Simulation summary

GGA-PBEsol run on RhPdAs (space group P-62m), (10-10) surface, 22.3 Å film finished: density of states within about 0.2 eV of the Fermi level = 0.338 states/eV per atom
GGA-PBEsol run on Cd2 Se1 Te2 Zn1(010) (space group No. 8), 8.8 Å thin film finished: electron affinity = 3.88 eV
HSE run on Ca1 Sb1(10-10) (space group No. 194), 12.3 Å thin film (remark: doubtful: it includes the strain energy of another functional's geometry) finished: surface energy = 0.47 J/m²
TPSS run on Rh1 Sb1 Se1 (space group No. 198), Pb-for-Sb substitution (Pb_Sb), substitution level 1/16 (remark: doubtful: it includes the strain energy of another functional's geometry) finished: substitution energy = 1.20 eV
r2SCAN+D3(BJ) run on Sr2SeBr2, Te substituting for Br in a sheet, 1 in 14 finished: net spin moment of the cell = 1 μB, largest spin moment on one atom = 0.658 μB
HSE run on B2 Ga2 In1 P5 (space group No. 160), As-for-P substitution (As_P) (site 5 of 5), substitution level 1/15 finished: calculated widest gap near the Fermi level = 0.568 eV, calculated gap between filled and empty levels = 0.568 eV
BEEF-vdW run on Ga3 Nb4 V1(101) (space group No. 140), 8.9 Å thin film finished: calculated band gap = 0.00 eV
r²SCAN run on RuInPb (space group Imma) (remark: doubtful: the cell and its end members may not have kept one structure) finished: energy of mixing from RuIn2 and RuPb2 in the P4/mmm structure = 24.83 meV/atom